Calculated properties

## Y2IrPt3Al4 (P-4m2), Sn-on-Al substitution (Sn(Al)) (site 1 of 3), 1 out of 16
r2SCAN+SOC results
DOS within ~0.4 eV of EF: 0.477 states/eV per atom

## Sr3Ga2Al2 (C2/m), Cd-on-Al substitution (Cd(Al)), 1 out of 8
HISS results
DOS within ~0.4 eV of EF: 0.470 states/eV per atom

## beta-Ta2N, S-on-N substitution (S(N)) (site 2 of 2), 1 out of 9
DFT (PBEsol) results
DOS within ~0.4 eV of EF: 0.425 states/eV per atom

## Al8As3PSb4 (R-3m)
DFT (PBEsol) results
DOS within ~0.4 eV of EF: 0.355 states/eV per atom
alloy formation enthalpy from the R-3m parent compounds Al2AsSb and Al2PSb: 3.135 meV per atom

## Sr2NiPdIn2 (Pmn21)
DFT (PBEsol) results
DOS within ~0.4 eV of EF: 0.589 states/eV per atom
alloy formation enthalpy from the Pnma parent compounds SrPdIn and SrNiIn: 1.859 meV per atom

## Zr3C2Si (P63/mmc), Ge substituting for Si, 1 in 8
BEEF-vdW results
DOS within ~0.4 eV of EF: 0.295 states/eV per atom

## AgCu3Al6 (P3m1)
DFT-LDA results
DOS within ~0.4 eV of EF: 0.289 states/eV per atom

## Ta2Pd (Fmmm), Mo-on-Ta substitution (Mo(Ta)), 1 out of 18
r2SCAN+SOC results
DOS within ~0.4 eV of EF: 0.714 states/eV per atom

## AuCu (R-3m), Ni substituting for Au, 1 in 16
optPBE-vdW results
DOS within ~0.4 eV of EF: 0.334 states/eV per atom

## Ti5Sn3 (P63/mcm)
DFT-LDA results
DOS within ~0.4 eV of EF: 0.986 states/eV per atom

## IrO2 (P42/mnm), As-on-O substitution (As(O)), 1 out of 16
DFT-LDA results
DOS within ~0.4 eV of EF: 0.465 states/eV per atom

## Ir3Se2Te4 (C2/m)
LAK results
DOS within ~0.4 eV of EF: 0.178 states/eV per atom

## Pd2Si (P31m)
optB86b-vdW results
DOS within ~0.4 eV of EF: 0.229 states/eV per atom

## YCu2Sb2S2O4 (I4/mmm), neutral Sb vacancy (V(Sb)), 44-atom host supercell
r2SCAN+D3(BJ) results
DOS within ~0.4 eV of EF: 0.354 states/eV per atom

## HfWCr4 (F-43m), Mn substituting for Cr, 1 in 16
BLYP results
DOS within ~0.4 eV of EF: 1.165 states/eV per atom

## Mg3ZnAl3Ge2 (P31m)
EV93 results
DOS within ~0.4 eV of EF: 0.305 states/eV per atom

## MgCu2SnTe4 (P-42m), I-on-Te substitution (I(Te)), 1 out of 16
BLYP results
remark: doubtful: the average over energy may be far from the value at the Fermi level itself, and can even change the other way
DOS within ~0.4 eV of EF: 0.196 states/eV per atom

## CsYbS2 (P63/mmc), Br-on-S substitution (Br(S)), 1 out of 16
r2SCAN+D3(BJ)-ATM results
DOS within ~0.4 eV of EF: 2.851 states/eV per atom

## Mo4Pt3Ag (Cmm2), neutral N at an interstitial site (N(i)), 32-atom host supercell
SOGGA11 results
DOS within ~0.4 eV of EF: 0.644 states/eV per atom

## BaYMn4P4 (P4/mmm), neutral P vacancy (V(P)) (4-fold site), 40-atom host supercell
r2SCAN meta-GGA results
DOS within ~0.4 eV of EF: 0.480 states/eV per atom
degree of spin polarisation around EF: 1.67 %
total spin moment per cell: 36.04 Bohr magnetons
maximum spin magnetic moment on a single atom: 2.927 Bohr magnetons

## NiAs-type PtSn (P63/mmc), Co substituting for Sn, 1 in 16
WC results
DOS within ~0.4 eV of EF: 0.469 states/eV per atom
degree of spin polarisation around EF: -21.58 %
total spin moment per cell: 2.09 Bohr magnetons
maximum spin magnetic moment on a single atom: 1.996 Bohr magnetons

## Sr4GaBi (C2/c), Ge-on-Bi substitution (Ge(Bi)), 1 out of 4
DFT (PBEsol) results
DOS within ~0.4 eV of EF: 0.771 states/eV per atom

## Ti2Ge (I4/mmm)
HSE06 hybrid DFT results
DOS within ~0.4 eV of EF: 0.735 states/eV per atom

## Si5C (Cmc21), neutral F at an interstitial site (F(i)), 60-atom host supercell
GFN1-xTB (tight binding) results
DOS within ~0.4 eV of EF: 0.152 states/eV per atom

## TiSe2 (C2/m), In-on-Ti substitution (In(Ti)), 1 out of 12
rVV10 results
DOS within ~0.4 eV of EF: 0.294 states/eV per atom

## Hf5Nb3CN7 (Pm), neutral Nb vacancy (V(Nb)) (site 2 of 3), 32-atom host supercell
HSE06 hybrid DFT results
DOS within ~0.4 eV of EF: 0.225 states/eV per atom

## ScPd2Zn3 (P6/mmm)
DFT (PBEsol) results
DOS within ~0.4 eV of EF: 0.550 states/eV per atom
Hill-averaged shear modulus GH: 48.72 GPa
Young's modulus (Voigt–Reuss–Hill average): 129.8 GPa
C11: 182.2 GPa
C12: 95.78 GPa
C13: 89.87 GPa

## 1T-SiTe2, C-on-Si substitution (C(Si)), 1 out of 9
MS-B86bl results
DOS within ~0.4 eV of EF: 0.426 states/eV per atom

## YRh2Zn3 (P6/mmm)
r2SCAN+rVV10+SOC results
DOS within ~0.4 eV of EF: 0.580 states/eV per atom

## Ag4Si (Cc), Al-on-Si substitution (Al(Si)), 1 out of 6
r2SCAN meta-GGA results
DOS within ~0.4 eV of EF: 0.221 states/eV per atom

## Zr5Ge3N (P63/mcm), Hf-on-Zr substitution (Hf(Zr)) (8-fold site), Hf doping level: 10%
MS0 results
DOS within ~0.4 eV of EF: 0.431 states/eV per atom

## Ta3Ru (Pm-3n), Pd-on-Ru substitution (Pd(Ru)), 1 out of 8
r2SCAN meta-GGA results
DOS within ~0.4 eV of EF: 0.571 states/eV per atom